Calculated properties

r2SCAN+rVV10 gives Y4Te3Se2S2 (C2/m) an electron effective mass mn* (density of states) of 0.99 m0, an effective DOS Nc (T = 300 K) of 2.5e+19 per cm³, an energy separation between the two lowest conduction bands of 0.72 eV, an effective mass (holes) of 1.1 m0, a m*_DOS,h of 2.7 m0 and an effective valence band density of states (300 K) of 1.1e+20 per cm³.

r²SCAN predicts that ScNiGa (Pnma) has a calculated band gap Eg of 0.00 eV.

r²SCAN gives Sr2IrCuGa4 (Amm2) a ρλ along the worst axis of 23.8 ×10⁻¹⁶ Ω m².

r2SCAN+U gives Tl2Ni(SO4)2·6H2O (P21/c) a net spin moment of 0.06 Bohr magnetons per atom.

r²SCAN predicts that Ca2MnPd3As4 (P-4m2) has a plasma frequency of 2.55 eV, a root mean square (RMS) electron velocity on the Fermi surface of 3.46 ×10⁵ m/s, a λ × ρ0 of 29.5 ×10⁻¹⁶ Ω m², a lowest Drude plasma frequency of 1.63 eV, a plasma frequency along the direction where it is highest of 2.91 eV and a ρ × λ (best axis) of 23.2 ×10⁻¹⁶ Ω m².

r²SCAN gives Lu2Pd2O7 (Fd-3m) a principal EFG component Vzz at the Lu site of -21.3 ×10²¹ V/m², a Lu-site field-gradient asymmetry parameter of 0.00, a size of the Lu NMR quadrupolar coupling CQ of 1797 MHz and a max. NQR freq. (Lu) of 385 MHz.

r2SCAN+rVV10 predicts that Ag14Sn2Te9 (P-1) has an average Bader volume per Ag atom of 21.0 Å³, an average Bader volume per Sn atom of 25.6 Å³ and an average Bader volume per Te atom of 33.2 Å³.

r2SCAN with spin–orbit coupling gives lithium tetraiodoindate (P21/c) a hole-band spin splitting of 0.00 meV, a valence-band spin-splitting coefficient α of 0.00 eV Å, a spin-orbit-induced spin splitting in the conduction band of 0.00 meV and a spin-splitting parameter α of the conduction band of 0.00 eV Å.